Calculated properties

[rev-vdW-DF2] CdZn3O4 [P-4m2]: formation energy = -1.4 eV/atom
[PET-OMat-S (machine-learned potential)] HfPtGe2 [P4/nmm] (remark: without LO-TO splitting): highest zone-center phonon frequency = 196 cm-1
[r²SCANh] Ga4N3P [P-43m]: calculated band gap = 0.7 eV
[DFT-LDA] YInNb2O8 [P2]: mean electron effective mass = 1.85 m_e
[HSE] Ca5SSe4 [Immm] (remark: doubtful: it includes the strain energy of another functional's geometry): formation energy = -2.2 eV/atom
[GGA-PBEsol] Sn2Ge4SiC [Fmm2], +1.6% uniaxial strain along [001]: lowest optical phonon at the zone centre (negative if imaginary) = 70.24 cm⁻¹
[GGA-PBEsol] HfRuNiZn [Pmmm]: formation energy = -0.4 eV/atom
[SevenNet-l3i5 (machine-learned potential)] Mg4Sc4ZnAg [Cmmm] (remark: doubtful: it relaxed to a cell whose proportions differ from the given one's by over 8%): shear modulus (Hill average) = 16.94 GPa, Young's modulus (Hill average) = 45.32 GPa, Poisson's ratio (Hill average) = 0.338, longitudinal speed of sound in a polycrystal = 4.541 km/s, transverse speed of sound in a polycrystal = 2.246 km/s, elastic Debye temperature = 266.8 K